crystal & system & theory & remark & reaction energy (from the separated reactants to the adsorbed products) [eV] \\
\hline
amorphous HfO2 with 6.7 OH per nm² & reaction [C3H4F3S]* + HfCl4 → Cl* + [C3H4F3S]HfCl3 at a full inhibitor layer of CF3C2H4SH (bound by CF3C2H4SH + OH* → C3H4SF3* + H2O; 3.3 per nm²), 1.19 nm² cell & ωB97M-V//r2SCAN+rVV10 & not checked against measurements; in the adsorbed product the ligand only bridges to the surface; one patch of a glass that a learned potential made & -1.28 \\